DFT results

compound; symmetry; system; measured; method; remark; conduction band minimum below the vacuum level [eV]
NaNdSe2; R-3m; (10-11) surface, ending in half a plane of Na over Se, from the bulk band edges; -; DFT-HSE06; 4f levels left out; 2.98
Cu2InGaSe4; #82; (110) face, top layer CuInSe2, then Se, from the bulk band edges; -; DFT-r2SCAN; -; 4.74
stannous telluride; #62; (001) face, top layer Sn, then Te, from the bulk band edges; SnTe (Fm-3m): electron affinity 4.2 eV (8e+20 carriers per cm³, from Al-Al2O3-SnTe junction, tunnelling); r2SCAN+rVV10; -; 4.02
CdRh2O4; #227; (110) face, top layer half a plane of Rh, then O, from the bulk band edges; -; DFT-r2SCAN; -; 4.04
1:2 ordered perovskite barium magnesium niobium oxide; -; (01-12) face, top layer half a plane of O, then BaNbO, from the bulk band edges; -; DFT-HSE06; -; 2.13
ZnAu2F8; #14; (011) face, top layer F, then F, Au, F and F, from the bulk band edges; -; DFT-HSE06; -; 6.78
PbSnTe2; #166; (10-14) face, top layer PbSnTe2, then PbSnTe2, from the bulk band edges; -; DFT-HSE06; -; 3.79
Ag2GeTe3; #9; (11-1) face, top layer half a plane of Ag, then Ag and Te, from the bulk band edges; -; r2SCAN+rVV10; -; 5.15
scandium sesquitelluride; #12; (131) face, top layer Sc2Te3, then Sc2Te3, from the bulk band edges; -; DFT-HSE06; -; 4.42
BaSn3O4; #190; (11-20) face, top layer half a plane of Sn, then Sn, half a plane of O, O, half a plane of Sn and BaO, from the bulk band edges; -; DFT-HSE06; -; 2.85
LaY3Se6; #11; (001) face, top layer half a plane of Y, then Se, from the bulk band edges; -; r2SCAN+rVV10; -; 3.78
n = 2 Ruddlesden–Popper Ba3Hf2S7; -; (101) face, top layer half a plane of Ba, then S, from the bulk band edges; -; r2SCAN+rVV10; -; 3.62